Computed values

compound	space group	system	functional	remark	result
thallium manganese tin telluride Tl<sub>2</sub>MnSnTe<sub>4</sub>	I-42m	-	optB88-vdW	not the ground state	largest local magnetic moment (spin contribution) 4.393 μB
SrMgCuF8	Cm	-	r2SCAN0	-	largest local magnetic moment (spin contribution) 1.088 μB; median optical transition energy E<sub>med</sub> 4.027 eV
CrOCl	Pmmn	-	HSE06	-	largest local magnetic moment (spin contribution) 2.938 μB
gadolinium nickel oxide GdNiO<sub>3</sub>	Pnma	(100) facet, 8.2 Å film	PBEsol	-	largest local magnetic moment (spin contribution) 6.852 μB